First-principles data

r2SCAN run on amorphous InGaZnO₄ quenched at 3 K/ps, 17 O atoms (those within 4 Å of the defect) at an O vacancy with one H 3.4 Å away (charge -1; as H on metal; the missing O was bonded to 2 Ga and 2 Zn; the metals nearest to the vacant site are Zn at 1.3 Å, Zn at 1.6 Å, Ga at 2.3 Å, In at 2.8 Å and Ga at 3.2 Å) (remark: not checked against measurements; a learned potential made the glass; it may ionize in a larger cell; metals trap two of the electrons, and in HSE06 such forms are almost never as stable as charge +1; without the cell's charged background, about 0.2 eV higher per unit of positive charge) finished: mean O 1s binding energy shift in the initial-state approximation, relative to the same atoms without the defect = -0.16 eV
PBEsol on HSE06 geometries run on amorphous HfO2 on amorphous In3GaZn2O8, model's 2 O atoms bonded to two Hf and one Ga in the amorphous HfO2 in a stack (remark: atoms' shifts narrowly missed their lab check; one small model of the interface) finished: mean initial-state O 1s binding energy shift relative to the average in the amorphous HfO₂ interior = 0.30 eV, initial-state O 1s XPS shift (minimum, referenced to the average peak position inside the amorphous HfO₂ film) = 0.13 eV, max. initial-state O 1s BE shift (vs. mean BE inside the a-HfO₂) = 0.47 eV
r2SCAN run on In-Ga-Zn oxide (amorphous, 1:3:2 metal atomic ratio), 16 O atoms (those within 4 Å of the defect) at an O vacancy with one H 2.1 Å away (charge -1; as H on metal; the missing O was bonded to 1 In, 1 Ga and 1 Zn; the metals nearest to the vacant site are Zn at 1.5 Å, Ga at 1.6 Å, In at 2.4 Å, Ga at 3.1 Å and Zn at 3.3 Å) (remark: not checked against measurements; a learned potential made the glass; the structure isn't a minimum in HSE06; metals trap two of the electrons, and in HSE06 such forms are almost never as stable as charge +1; without the cell's charged background, about 0.2 eV higher per unit of positive charge) finished: mean O 1s binding energy shift in the initial-state approximation, relative to the same atoms without the defect = -0.07 eV
r2SCAN run on amorphous Ga-Zn oxide (Ga:Zn = 1:1), 12 O atoms (those within 4 Å of the defect) at interstitial H (charge -1; as H on metal; nearest metals Ga at 1.6 Å, Ga at 2.5 Å, Zn at 2.7 Å, Ga at 2.8 Å and Zn at 3.0 Å) (remark: not checked against measurements; a learned potential made the glass; usually not the lowest form at this charge; includes a lasting rearrangement of the glass; without the cell's charged background, about 0.2 eV higher per unit of positive charge) finished: mean O 1s binding energy shift in the initial-state approximation, relative to the same atoms without the defect = -0.13 eV
r2SCAN run on In-Ga-Zn oxide (amorphous, 2:3:1 metal atomic ratio), 14 O atoms (those within 4 Å of the defect) at an O vacancy holding one H (charge +1; as H on metal; the missing O was bonded to 1 In, 1 Ga and 1 Zn; nearest metals In at 1.7 Å, Zn at 2.1 Å, Ga at 2.4 Å, In at 3.2 Å and In at 3.4 Å) (remark: not checked against measurements; a learned potential made the glass; includes a lasting rearrangement of the glass; without the cell's charged background, about 0.2 eV higher per unit of positive charge) finished: mean O 1s binding energy shift in the initial-state approximation, relative to the same atoms without the defect = -0.11 eV
r2SCAN run on In-Ga-Zn oxide (amorphous, 1:4:1 metal atomic ratio), 12 O atoms (those within 4 Å of the defect) at an O vacancy (charge 0; the missing O was bonded to 1 In, 1 Ga and 1 Zn; nearest metals Ga at 1.5 Å, In at 1.6 Å, Zn at 2.2 Å, Ga at 3.3 Å and Ga at 3.6 Å) (remark: not checked against measurements; a learned potential made the glass) finished: mean O 1s binding energy shift in the initial-state approximation, relative to the same atoms without the defect = 0.15 eV
r2SCAN run on amorphous In2O3, 12 O atoms (those within 4 Å of the defect) at an O vacancy (charge 0; the missing O was bonded to 3 In; nearest metals In at 1.9 Å, In at 2.0 Å, In at 2.3 Å, In at 2.5 Å and In at 3.4 Å) (remark: not checked against measurements; a learned potential made the glass; it may ionize in a larger cell; includes a lasting rearrangement of the glass) finished: mean O 1s binding energy shift in the initial-state approximation, relative to the same atoms without the defect = 0.24 eV
r2SCAN run on amorphous In-Ga oxide (In:Ga = 1:2), 12 O atoms (those within 4 Å of the defect) at an O vacancy (charge +2; the missing O was bonded to 3 Ga; nearest metals Ga at 2.0 Å, Ga at 2.1 Å, Ga at 2.2 Å, In at 3.2 Å and Ga at 3.7 Å) (remark: not checked against measurements; a learned potential made the glass; includes a lasting rearrangement of the glass; without the cell's charged background, about 0.2 eV higher per unit of positive charge) finished: mean O 1s binding energy shift in the initial-state approximation, relative to the same atoms without the defect = 0.35 eV
r2SCAN run on amorphous In-Ga oxide (In:Ga = 1:5), 15 O atoms (those within 4 Å of the defect) at an O vacancy holding two H (charge 0; as two H on metals; the missing O was bonded to 3 Ga; nearest metals Ga at 1.9 Å, Ga at 2.0 Å, Ga at 2.1 Å, Ga at 3.7 Å and Ga at 3.9 Å) (remark: not checked against measurements; a learned potential made the glass) finished: mean O 1s binding energy shift in the initial-state approximation, relative to the same atoms without the defect = 0.05 eV
r2SCAN run on amorphous Ga-Zn-O with Ga:Zn = 5:1, 13 O atoms (those within 4 Å of the defect) at interstitial H (charge -1; as H on metal; nearest metals Ga at 1.7 Å, Ga at 1.8 Å, Ga at 2.8 Å, Ga at 3.0 Å and Ga at 3.6 Å) (remark: not checked against measurements; a learned potential made the glass; usually not the lowest form at this charge; includes a lasting rearrangement of the glass; without the cell's charged background, about 0.2 eV higher per unit of positive charge) finished: mean O 1s binding energy shift in the initial-state approximation, relative to the same atoms without the defect = -0.16 eV
r2SCAN run on amorphous In-Zn oxide (In:Zn = 5:1), 13 O atoms (those within 4 Å of the defect) at an O vacancy (charge 0; the missing O was bonded to 3 In; nearest metals In at 1.8 Å, In at 1.9 Å, In at 2.2 Å, Zn at 3.4 Å and Zn at 3.5 Å) (remark: not checked against measurements; a learned potential made the glass; it may ionize in a larger cell; includes a lasting rearrangement of the glass) finished: mean O 1s binding energy shift in the initial-state approximation, relative to the same atoms without the defect = 0.04 eV
r2SCAN run on amorphous Ga-Zn oxide (Ga:Zn = 2:1), 11 O atoms (those within 4 Å of the defect) at interstitial H (charge -1; as H on metal; nearest metals Zn at 1.7 Å, Ga at 1.7 Å, Ga at 3.2 Å, Ga at 3.3 Å and Ga at 3.4 Å) (remark: not checked against measurements; a learned potential made the glass; usually not the lowest form at this charge; includes a lasting rearrangement of the glass; without the cell's charged background, about 0.2 eV higher per unit of positive charge) finished: mean O 1s binding energy shift in the initial-state approximation, relative to the same atoms without the defect = -0.06 eV
r2SCAN run on In-Ga-Zn oxide (amorphous, 2:1:2 metal atomic ratio), 12 O atoms (those within 4 Å of the defect) at an O vacancy (charge +2; the missing O was bonded to 2 In and 1 Ga; nearest metals Ga at 2.0 Å, In at 2.4 Å, In at 2.4 Å, Zn at 3.1 Å and Ga at 3.3 Å) (remark: not checked against measurements; a learned potential made the glass; without the cell's charged background, about 0.2 eV higher per unit of positive charge) finished: mean O 1s binding energy shift in the initial-state approximation, relative to the same atoms without the defect = 0.42 eV